Compound	Symmetry	Theory	Remark	Result
La4InSnGe4	P4/m	AM05	doubtful	density of states within about 0.2 eV of the Fermi level 0.443 states/eV per atom
Sr2NbSnO6	P4/mmm	DFT (PBE)	-	density of states within about 0.2 eV of the Fermi level 0.329 states/eV per atom
CsCl-type ruthenium aluminide	-	rev-vdW-DF2	-	density of states within about 0.2 eV of the Fermi level 0.801 states/eV per atom; mean Fermi velocity 5.532 10⁵ m/s
Al2NP	P4/mmm	DFT (PBEsol)	-	density of states within about 0.2 eV of the Fermi level 0.135 states/eV per atom